Calculated properties

Compound & Symmetry & Theory & Remark & Enthalpy of mixing ΔH$_{mix}$ from the I-42m end members Cu$_2$InAlS$_4$ and Cu$_2$GaAlS$_4$ [meV/atom] \\
\hline
Cu4InGaAl2S8 & Amm2 & revM06 & doubtful: it includes the strain energy of another functional's geometry & 4.956 \\